DFT results

Formula & Symmetry & Method & Result \\
\hline
tetragonal I8Tl6V & I4/mmm & r²SCAN+U+rVV10 & calculated direct band gap 1.66 eV \\
tetragonal Cl2O2Sr2Zn & I4/mmm & HSE06 & calculated direct band gap 5.07 eV \\
hexagonal AgF6HfNa & P-6 & HSE06 & calculated direct band gap 5.76 eV \\
trigonal BiO4P & P3_121 & PBE & calculated direct band gap 3.60 eV \\
orthorhombic CaF3Li & C222_1 & r²SCAN0 & calculated direct band gap 10.82 eV; density 2.94 g/cc; decomposition energy (negative if stable) 80 meV atom⁻¹ \\
tetragonal Br4I2PdRb2 & I4/mmm & HSE06 & calculated direct band gap 1.31 eV \\
hexagonal NaPSn & P6_3mc & HSE06 & calculated direct band gap 1.50 eV \\
monoclinic Hf2O6Ti & P2_1/c & HSE06 & calculated direct band gap 4.77 eV; calculated Eg (with SOC) 4.69 eV; density 8.34 g/cc; decomposition energy (negative if stable) 40 meV atom⁻¹ \\
Fr2PdBr4 & Cmce & r²SCAN+rVV10 & calculated direct band gap 1.03 eV \\
cubic Mg3N4W & P-43m & HSE06 & calculated direct band gap 4.37 eV \\
orthorhombic BaFInO2 & Pmma & HSE06 & calculated direct band gap 3.82 eV \\
tetragonal La3N3O4Ti2 & I-4m2 & HSE06 & calculated direct band gap 2.23 eV; density 6.50 g/cc; decomposition energy (negative if stable) 42 meV atom⁻¹ \\